First-principles data

crystal; space group; system; method; bulk modulus K [GPa]
orthorhombic TiTa3O8; Immm; -; PBEsol; 241
monoclinic Ca5Fe2N6; C2/c; -; r2SCAN; 93
monoclinic Mn3PdF8; P2; -; r2SCAN+U; 88
orthorhombic Mo16Co13Si19; Amm2; -; r2SCAN; 269
Fe2GaCrO6; Pna21; -; r2SCAN+U; 195
rhombohedral NiCrF6; R-3; -; r2SCAN+rVV10; 52
Li2B3O4N; I-4m2; -; r2SCAN; 211
Cr2C; P-3m1; no spin; r2SCAN; 270
triclinic LaFe4Al8; P1; -; r2SCAN; 104
YTh4CdAs4; I4/m; -; r2SCAN; 90
CdFe2Te4; I-4; -; r2SCAN+rVV10; 28
rhombohedral Co6PtAl; R-3m; -; r2SCAN; 191